Calculated properties

According to HSE06+D3, Cd2GeS4 (I-42m, tetragonal) has a net spin moment of 0.00 μB/atom.

At the r2SCAN level, N2RaU (R-3m, rhombohedral) shows a heat of formation of -1.18 eV atom⁻¹.

According to r2SCAN, Al2O3: the α-Al2O3(0001) surface with 1 C, 1 F, 1 O and 1 H added, structure 6f44d2 has an E − E_start of -8.77 eV.

According to PBE, CaHf2Ge2H (P-4m2) has a density ρ of 7.37 g/cm^3, a decomposition energy ΔEd (compound minus competing phases) of 277 meV atom⁻¹, a cohesive energy of the solid of 4.46 eV atom⁻¹ and a total density of states (TDOS) at EF of 0.59 per eV per atom.

At the r2SCAN level, DyH2 (Fm-3m) (remark: 4f moments left out) shows a net spin moment of 0.00 μB/atom.

According to PBE-D3, HF/trifluoroacetic acid at 120 °C and 20000 Pa (remark: the pressure is the additive's, beside 1,000 Pa of HF) has a saddle-point energy with the helper on the nitride surface of -0.64 eV, a helper-mediated fraction of the overall rate on nitride of 1, a co-reactant-assisted TS energy on oxide of 0.03 eV, a log10 of the nitride etch rate in nm/min of 2.79 and a common logarithm of the selectivity for the nitride of 8.24.

According to r2SCAN, HNaPd (I4/mmm, tetragonal) has a heat of formation of -0.23 eV atom⁻¹.

At the HSE06 level, Ca2P2Se6 (P21/c) shows a calculated band gap of 3.15 eV.

According to r2SCAN, ErCuSb2 (P4/nmm) (remark: 4f levels left out) has a calculated band gap of 0.00 eV.

According to r2SCAN, D022 Ni3V has a density ρ of 8.68 g/cm^3, a decomposition energy ΔEd (compound minus competing phases) of -48 meV atom⁻¹, a cohesive energy of the solid of 4.88 eV atom⁻¹ and a total density of states (TDOS) at EF of 0.55 per eV per atom.

At the PBE level, Ac2AgAu (111) (Fm-3m, cubic) shows a surface formation energy of 0.72 J/m2.

At the r2SCAN level, HIrNdSi3 (Cm, monoclinic) shows a heat of formation of -0.61 eV atom⁻¹.